First-principles data

* Rb₆Li₂Ag₄BiSb₃ in Cm, no. 8: HSE mean nearest-neighbour (NN) distance of bismuth for a coordination number of 2 2.774 Å, mean nearest-neighbour (NN) distance of antimony for a coordination number of 2 2.711 Å
* Rb₃NaAu₂BiSb in Pm, no. 6: HSE mean nearest-neighbour (NN) distance of bismuth for a coordination number of 2 2.742 Å
* Ba₂ZnAsBi in P2₁/m, no. 11: HSE mean nearest-neighbour (NN) distance of bismuth for a coordination number of 2 2.796 Å